Simulation summary

Calculations on the decomposition of adsorbed cyclo[CH(SiH3)CHCHCHCH] to adsorbed cyclo[CH(SiH2)CHCHCHCH] and adsorbed H on Si-terminated tetragonal MoSi2(112) with rev-vdW-DF2 yield a Si-H separation at the saddle point for the dissociating bond of 1.54 Å, a modulus of the imaginary harmonic frequency of the transition structure on a rigid slab of 104 cm-1, a q_Bader(ads) at the TS of -1.13 e and a zero-point vibrational energy correction to the forward reaction barrier of -0.03 eV.

Calculations on the reaction Si3H8* + Br* → SiH3SiH2SiH2* + HBr* on Si-terminated Mo3Si(110) with rev-vdW-DF2 yield a Si-H separation at the saddle point for the dissociating bond of 2.21 Å, a length of the forming H-Br bond in the transition state of 1.59 Å, a modulus of the imaginary harmonic frequency of the transition structure on a rigid slab of 83 cm-1, a q_Bader(ads) at the TS of -0.63 e and a zero-point vibrational energy correction to the forward reaction barrier of -0.10 eV.

Calculations on the reaction SiH3I* → SiH2I* + H* on Si-terminated TaSi2(10-12) with rev-vdW-DF2 (remark: it probably has a faster way to split; the saddle is mainly another motion than the bond's breaking) yield a Si-H separation at the saddle point for the dissociating bond of 1.51 Å, a modulus of the imaginary harmonic frequency of the transition structure on a rigid slab of 12 cm-1, a q_Bader(ads) at the TS of -0.02 e and a zero-point vibrational energy correction to the forward reaction barrier of -0.01 eV.

Calculations on surface decomposition of SiH2Br2* to SiHBr2* + H* on the Si termination of tetragonal-phase WSi2(112) with rev-vdW-DF2 yield a Si-H separation at the saddle point for the dissociating bond of 1.66 Å, a modulus of the imaginary harmonic frequency of the transition structure on a rigid slab of 165 cm-1, a q_Bader(ads) at the TS of -0.28 e and a zero-point vibrational energy correction to the forward reaction barrier of -0.06 eV.

Calculations on SiHCH3* → SiCH3* + H* on the Si-terminated NiSi2(111) surface with rev-vdW-DF2 yield a Si-H separation at the saddle point for the dissociating bond of 2.05 Å, a modulus of the imaginary harmonic frequency of the transition structure on a rigid slab of 705 cm-1, a q_Bader(ads) at the TS of -0.12 e and a zero-point vibrational energy correction to the forward reaction barrier of -0.09 eV.

With rev-vdW-DF2, we obtain for loss of one H from SiH2OC(CH3)(CHC(CH3)(O))* to form SiHOC(CH3)(CHC(CH3)(O))* and H* on molybdenum (111) a Si-H separation at the saddle point for the dissociating bond of 1.82 Å, a modulus of the imaginary harmonic frequency of the transition structure on a rigid slab of 537 cm-1, a q_Bader(ads) at the TS of -1.73 e and a zero-point vibrational energy correction to the forward reaction barrier of -0.06 eV.

With rev-vdW-DF2, we obtain for the reaction of Si3H8* with Cl* to form SiH3SiH2SiH2* and HCl* on Si-terminated C49-TiSi2(021) (cell with a < c < b) a Si-H separation at the saddle point for the dissociating bond of 1.89 Å, a length of the forming H-Cl bond in the transition state of 1.51 Å, a modulus of the imaginary harmonic frequency of the transition structure on a rigid slab of 413 cm-1, a q_Bader(ads) at the TS of -0.31 e and a zero-point vibrational energy correction to the forward reaction barrier of -0.07 eV.

Calculations on bond cleavage in Si2H6* to yield SiH3SiH2* and H* on Rh(111) with an acetylacetonate adlayer of 1.9 ligands nm⁻² (1.57 nm² cell, acac: acetylacetonate) with rev-vdW-DF2 (remark: the saddle is mainly another motion than the bond's breaking) yield a Si-H separation at the saddle point for the dissociating bond of 1.58 Å, a modulus of the imaginary harmonic frequency of the transition structure on a rigid slab of 24 cm-1, a q_Bader(ads) at the TS of 0.14 e and a zero-point vibrational energy correction to the forward reaction barrier of 0.00 eV.

With rev-vdW-DF2, we obtain for the reaction SiHI* → SiI* + H* on Ni/Si-terminated NiSi(111) (remark: the saddle has no imaginary mode on a rigid slab) a Si-H separation at the saddle point for the dissociating bond of 1.67 Å, a q_Bader(ads) at the TS of -0.20 e and a zero-point vibrational energy correction to the forward reaction barrier of -0.06 eV.

With rev-vdW-DF2, we obtain for the reaction SiH2CH3* → SiHCH3* + H* on Ni-terminated δ-Ni2Si(100) (axes b < a < c) a Si-H separation at the saddle point for the dissociating bond of 2.38 Å, a modulus of the imaginary harmonic frequency of the transition structure on a rigid slab of 521 cm-1, a q_Bader(ads) at the TS of 0.23 e and a zero-point vibrational energy correction to the forward reaction barrier of -0.07 eV.

With rev-vdW-DF2, we obtain for SiHF* ⟶ SiF* + H* at the Si-terminated (011) facet of RhSi (MnP structure type, lattice constants b < a < c) a Si-H separation at the saddle point for the dissociating bond of 1.66 Å, a modulus of the imaginary harmonic frequency of the transition structure on a rigid slab of 52 cm-1, a q_Bader(ads) at the TS of 0.11 e and a zero-point vibrational energy correction to the forward reaction barrier of -0.05 eV.

Calculations on the reaction between adsorbed SiH4 and one fluorine adatom yielding surface-bound SiH3 and HF on the Si-terminated (011) face of IrSi (axes chosen so that b < a < c) with rev-vdW-DF2 yield a Si-H separation at the saddle point for the dissociating bond of 1.95 Å, a length of the forming H-F bond in the transition state of 1.24 Å, a modulus of the imaginary harmonic frequency of the transition structure on a rigid slab of 1207 cm-1, a q_Bader(ads) at the TS of -0.45 e and a zero-point vibrational energy correction to the forward reaction barrier of -0.11 eV.